Simulation summary

ordered Mg$_{0.25}$Zn$_{0.75}$Se [#215], K replacing Mg, an ordered alloy / DD-RSH-CAM / shortest K–Se separation, defect charge +1: 2.92 Å / displacement of K from the lattice site in charge state +1: 1.27 Å / shortest K–Se separation, defect charge -1: 2.87 Å / displacement of K from the lattice site in charge state -1: 0.09 Å